DFT results

| formula | space group | system | method | remark | result |
|---|---|---|---|---|---|
| cubic IrAl | Pm-3m | free-standing [100] NW (diameter 1.17 nm), 24 atoms/cell, cell formula Al12Ir12, 300 K, I ∥ wire axis, site-projected within atomic spheres | r2SCAN meta-GGA | - | share of the ballistic conductance (on the undercoordinated atoms) 74.0 % |
| cubic copper | Fm-3m | substrate-free layer, 1.77 nm thick, parallel to the (110) plane, decomposed using atomic-sphere projections, conduction along [1-10] at 300 K, film of 14 atomic planes | r2SCAN meta-GGA | - | share of the ballistic conductance (layer 7 from the top) 7.3 % |
| TiAl | P4/mmm | free-standing 1.83 nm thick (001) film, indices of the four-atom cell, 9 atomic layers, both faces Al-terminated, 300 K, current along [1-10], by projection on atomic spheres | r2SCAN meta-GGA | - | share of the ballistic conductance (layer 1 from the top, Al) 1.9 %; share of the ballistic conductance (layer 2 from the top, Ti) 18.7 %; share of the ballistic conductance (layer 3 from the top, Al) 1.2 %; share of the ballistic conductance (layer 4 from the top, Ti) 27.5 %; share of the ballistic conductance (layer 5 from the top, Al) 1.4 % |
| cubic elemental silver | Fm-3m | free-standing [110] NW (diameter 1.32 nm), resolved by projection on spheres around the atoms, axial current, 300 K, 23 atoms in the 1D unit cell | r2SCAN meta-GGA | - | share of the ballistic conductance (on the undercoordinated atoms) 62.0 % |
| tetragonal moly disilicide | I4/mmm | free-standing [100] NW (diameter 1.06 nm), 21 atoms/cell, cell formula Mo7Si14, 300 K, I ∥ wire axis, site-projected within atomic spheres | r2SCAN meta-GGA | magnetic here, unlike the bulk, perhaps spuriously; functionals differ widely on its moments; its moments gain little, and may vanish with more k-points | share of the ballistic conductance (on the undercoordinated atoms) 83.0 % |
| orthorhombic nickel monosilicide | Pnma | substrate-free layer, 0.84 nm thick, parallel to the (001) plane, 12 atomic layers thick, terminated on each side by Si 0.59 Å above the next Ni plane before relaxation, ordered top-side F adsorption at 5.9×10¹⁴ atoms/cm², [010] transport at 300 K, resolved by projection onto atom-centered spheres | r2SCAN meta-GGA | - | share of the ballistic conductance (layer 12 from the top, Si) 5.4 % |
| hexagonal osmium | P6_3/mmc | substrate-free layer, 0.86 nm thick, parallel to the (0001) plane, decomposed using atomic-sphere projections, conduction along [11-20] at 300 K, film of 4 atomic planes | r2SCAN meta-GGA | - | share of the ballistic conductance (layer 1 from the top) 30.5 %; share of the ballistic conductance (layer 2 from the top) 19.5 % |
| hexagonal molybdenum monophosphide | P-6m2 | substrate-free layer, 1.78 nm thick, parallel to the (11-20) plane, decomposed using atomic-sphere projections, conduction along [0001] at 300 K, film of 11 atomic planes | r2SCAN meta-GGA | magnetic here, unlike the bulk, perhaps spuriously; functionals differ widely on its moments | share of the ballistic conductance (layer 1 from the top, Mo/P) 12.0 %; share of the ballistic conductance (layer 2 from the top, Mo/P) 8.8 %; share of the ballistic conductance (layer 3 from the top, Mo/P) 7.5 %; share of the ballistic conductance (layer 4 from the top, Mo/P) 9.4 %; share of the ballistic conductance (layer 5 from the top, Mo/P) 8.7 %; share of the ballistic conductance (layer 6 from the top, Mo/P) 7.2 % |
| cubic ruthenium monoaluminide | Pm-3m | substrate-free layer, 1.9 nm thick, parallel to the (110) plane, 9 layers of atoms, upper face decorated with ordered hydrogen adatoms (7.9 nm⁻²), J ∥ [001], T = 300 K, decomposed by projected weight in spheres around the atoms | r2SCAN meta-GGA | a slightly lower magnetic state may exist | share of the ballistic conductance (layer 6 from the top, Al/Ru) 11.6 %; share of the ballistic conductance (layer 7 from the top, Al/Ru) 10.3 %; share of the ballistic conductance (layer 8 from the top, Al/Ru) 10.9 %; share of the ballistic conductance (layer 9 from the top, Al/Ru) 13.9 % |
| tetragonal tungsten silicide | I4/mmm | substrate-free layer, 1.78 nm thick, parallel to the (101) plane, 18-atomic-layer slab, Si-terminated on both sides, unrelaxed spacing of 0.99 Å to the subsurface W layer, T = 300 K, transport along [010], projected onto atomic spheres | r2SCAN meta-GGA | - | share of the ballistic conductance (layer 1 from the top, Si) 3.4 %; share of the ballistic conductance (layer 2 from the top, W) 21.4 %; share of the ballistic conductance (layer 3 from the top, Si) 0.9 %; share of the ballistic conductance (layer 4 from the top, Si) 1.2 %; share of the ballistic conductance (layer 5 from the top, W) 13.5 %; share of the ballistic conductance (layer 6 from the top, Si) 0.8 % |
| cubic rhodium aluminide | Pm-3m | free-standing [110] NW (diameter 0.98 nm), 24 atoms/cell, cell formula Al12Rh12, 300 K, I ∥ wire axis, site-projected within atomic spheres | r2SCAN meta-GGA | - | share of the ballistic conductance (on the undercoordinated atoms) 91.0 % |
| hexagonal ruthenium metal | P6_3/mmc | substrate-free layer, 1.17 nm thick, parallel to the (10-10) plane, 10 atomic layers thick, both surfaces Ru-terminated and cut 0.78 Å above the subsurface layer, ordered O overlayer of 8.7 atoms nm⁻² on top, T = 300 K, current in the [1-210] direction, atomic-sphere projection | r2SCAN meta-GGA | magnetic here, unlike the bulk, perhaps spuriously; functionals differ widely on its moments | share of the ballistic conductance (on the adsorbed O) 2.1 %; share of the ballistic conductance (layer 1 from the top) 12.8 %; share of the ballistic conductance (layer 2 from the top) 10.1 %; share of the ballistic conductance (layer 3 from the top) 10.9 %; share of the ballistic conductance (layer 4 from the top) 8.6 %; share of the ballistic conductance (layer 5 from the top) 8.1 % |